Simulation summary

crystal	space group	case	theory	remark	result
amorphous In-Ga oxide (In:Ga = 2:1)	-	O atom (bonded to 2 In and 2 Ga; 2.91 Å from the defect) at an O vacancy holding one H (charge -1; as H on metal; the missing O was bonded to 1 In and 2 Ga; nearest metals In at 1.5 Å, Ga at 2.1 Å, Ga at 2.1 Å, In at 3.2 Å and Ga at 3.4 Å)	HSE06 on r2SCAN geometries	such values missed their lab check; a learned potential made the glass; the structure isn't a minimum in HSE06; it may ionize in a larger cell; metals trap two of the electrons, and in HSE06 such forms are almost never as stable as charge +1	electric quadrupole coupling constant C_Q of the O-17 nucleus 1.78 MHz
diamond-cubic Ge	Fd-3m	O on Ge's site, at the measured lattice, charge -1, C2v symmetry, atom: the defect's O, with 2 Ge as neighbours	r2SCAN	-	ωE (stiffest axis, all other atoms clamped) 624 cm^-1; Einstein-oscillator wavenumber ν̃_E for one atom vibrating along its second-stiffest axis in an otherwise rigid lattice 240 cm^-1; Einstein wavenumber along the softest principal axis (all other atoms fixed) 98 cm^-1
β-Si3N4(0001) facet functionalized with F at 6.0/nm² and NH at 6.0/nm²	-	etch step (*N)2(*NH)SiF + Cl(g) → (*N)2SiClF + *NH• (Cl• breaking the Si-N back bond (to *NH), from the Si side), 1.50 nm² cell	r2SCAN+rVV10	this method missed its lab check on barriers; a higher saddle may lie on the way; a lower path may exist; any barrier to the etchant's arrival is left out; semilocal DFT tends to lower or remove radicals' barriers; the gas has taken charge in one state, which semilocal DFT tends to put too low; the saddle covers only a later part of the step; the saddle may be that of another motion	activation energy Ea, referenced to the adsorbed state 4.28 eV; Ea,overall (largest rise from any state to a later one) 4.28 eV
glassy Si2N2O	-	reaction Si-N + CH3OH → Si-OCH3 + H-N of one molecule with one Si-N bond, at one 1.74 Å bond picked for a low product, with the attacked Si bonded to 1 O and 3 N, and the leaving N to 3 Si at angles of 115° and 121° to the bond	r2SCAN on r2SCAN+rVV10 geometries	barely checked against measurements; a learned potential made the glass; probably about 0.2 eV too low, to judge by coupled cluster on molecules; the attacked bond doesn't fully break	ETS (vs. free gas + empty glass) 2.09 eV
SiH3 adsorbed on the Mo(321) surface precovered with 7.2 × 10^14 Br atoms/cm²	-	1.11 nm² cell	optB88-vdW//rev-vdW-DF2	the same calculation in rev-vdW-DF2 missed its lab check on clean surfaces; an adsorbed state may be short-lived	formation energy relative to SiH4(g) and H2(g) -1.24 eV; adsorption energy difference from the bare surface (positive if weaker) 1.01 eV
single Cl adatom on a WS2 monolayer	-	-	HSE06//r2SCAN+rVV10	the same calculation in r2SCAN+rVV10 missed its lab check on barriers	lowest hopping diffusion barrier 0.272 eV
4H-silicon carbide	-	vanadium dopant on a Si site next to a S dopant on a C site, 4H polytype, charge +2, spin 1/2, on the quasi-cubic site of C and the quasi-cubic site of Si, about Cs symmetry, nucleus: V with 4 C at 1.88 to 2.33 Å, 1 S at 2.38 Å and 1 Si at 2.61 Å, part of the defect and with the most spin	HSE06	-	Voronoi spin population of the atom 0.985 electrons; Ns↑ − Ns↓ in the atom's PAW sphere 0.007 electrons; d-projected spin magnetization within the atom's PAW sphere 0.953 electrons
GaN (P63mc) with P on 2.78% of the N sites (1.2×10²¹ cm⁻³)	-	periodic array of neutral dopants, at the undoped r2SCAN lattice, no spin-orbit coupling	r2SCAN	the same calculation in HSE06 missed its lab check	computed Eg(doped) − Eg(undoped), taken between host-like band edges -0.244 eV